Calculated properties

Q: What does RPBE//r2SCAN+rVV10 give for the reaction N-SiCl3* + N2H4 → N-SiCl2(NHNH2)* + HCl (co-reactant's ligand exchange; following N-H* + SiCl4 → N-SiCl3* + HCl; the grafted Si is bonded to one NH of the surface) on β-Si<sub>3</sub>N<sub>4</sub>(0001) with mixed NH<sub>2</sub> (6.0 per nm²) and NH (6.0 per nm²) termination (1.50 nm² supercell) (remark: r2SCAN+rVV10 missed its lab check on barriers)?
A: The energy barrier measured from the adsorbed state is 0.61 eV and the ΔE<sub>TS</sub> with reactants at infinite separation as reference is 0.75 eV.

Task: estimate the ωB97M-V//r2SCAN+rVV10 result for the reaction SnCl4(g) + H* → SnCl3* + HCl(g) (exchange with a surface group; the two bonds swap partners) at a surface Si atom on Si(001)-(2×1):H (2.36 nm² supercell) (remark: not checked against measurements; other bonds change too).
Answer: E(separated products) − E(separated reactants) -0.39 eV, energy of reaction from isolated reactants to adsorbed products, before any product desorbs -0.66 eV and energy required to desorb the gaseous product 0.26 eV

Task: estimate the HSE06-D3(BJ)//r2SCAN+rVV10 result for the reaction [C6H4N3]* + Ru(tmm)(CO)3 → [C6H4N3]Ru(tmm)(CO)2* + CO (Ru(tmm)(CO)3 = tricarbonyl(trimethylenemethane)ruthenium) at a full inhibitor layer of benzotriazole (bound by benzotriazole + OH* → C6H4N3* + H2O; 2.1 per nm²) on amorphous SiO<sub>2</sub> with 4.1 OH/nm² (surface cell area 1.45 nm²) (remark: not checked against measurements; from a constrained structure, not a true saddle; one patch of a glass that a learned potential made; the slab has a lower form; the true top may be higher).
Answer: ΔE‡ relative to the separated reactants 0.39 eV and reaction barrier from the adsorbed state 1.23 eV

Q: What does B2GP-PLYP-D3(BJ)//ωB97X-D3(BJ) give for cleavage of the Mo(OH)<sub>2</sub>–OH bond in gas-phase Mo(OH)<sub>3</sub> (remark: not checked against measurements)?
A: The BDE at 0 K is 4.47 eV.